Calculated properties

GaInN$_{2}$ (P4/mmm) by DFT (PBEsol) -> bulk modulus 189 GPa
La$_{2}$PdCuSb$_{4}$ (P$\bar{4}$m2) by PET-MAD-S 1.6 (machine-learned potential) -> bulk modulus 64 GPa